moschelite (HgI) (space group I4/mmm), at 1 GPa by DFT (LDA) -> directionally averaged hole effective mass (harmonic mean) 0.398 m_e
trigonal WTaS2Se2 (space group P3m1), ε_biax = +2.4% in the (0001) plane, all other strains zero by PBE+D3(BJ) -> near-Fermi-level density of states (DOS, window half-width ≈ 0.2 eV) 0.433 states/eV per atom, energy relative to the unstrained structure 16.52 meV atom⁻¹, avg. in-plane stress (+ = tension) 5.522 GPa
bcc iron (space group Im-3m), +3% equibiaxial strain in (001) by DFT-PBEsol -> near-Fermi-level density of states (DOS, window half-width ≈ 0.2 eV) 0.964 states/eV per atom, average electron speed at the Fermi level 3.824 10⁵ m/s, spin polarization P close to the Fermi level 42.00 %, largest local spin magnetic moment μ_spin 2.229 μ_B [experiment: unstrained Fe (bcc, Im-3m): ordered moment = 2.22 μB (for Fe, polarised neutron diffraction)]
monoclinic Ge2Sb2SeSTe3 (space group Cm), at 2 gigapascals by DFT-r2SCAN -> longest S–neighbour distance in the first coordination sphere 2.562 Å, ΔV/V -7.021 %
monoclinic Mo2W2SeTe7 (space group Pm) by PBE+D3(BJ) -> near-Fermi-level density of states (DOS, window half-width ≈ 0.4 eV) 0.339 states/eV per atom
cubic GdPtHgMg intermetallic (space group F-43m) by PBEsol+U -> magnetization M 1.81 Bohr magnetons per atom
rhombohedral indium gallium oxide InGaO3 (space group R-3), +1.6% equibiaxial strain in (0001) by MACE-MPA-0 (machine-learned potential) -> energy relative to the unstrained structure 6.223 meV atom⁻¹, avg. in-plane stress (+ = tension) 5.304 GPa
TaNbSb2 (space group Cc) by DFT-PBE (remark: doubtful: it includes the strain energy of another functional's geometry) -> total-energy difference E − E(ordered Pc) 0.401 meV atom⁻¹
SnSi3O8 (space group P2/m), +1.6% biaxial strain in the (001) plane by DFT-PBEsol -> V/N 9.0 Å³/atom
tetragonal NbBi intermetallic (space group I41md) by DFT (LDA) -> V/N 22.3 Å³/atom
orthorhombic VCs6SiF14 (space group Cmmm) by PBE+U -> E_form -3.25 eV atom⁻¹
LiSbS2 (space group Pmmm), at 8 GPa by DFT (LDA) -> calculated E_gap 0.00 eV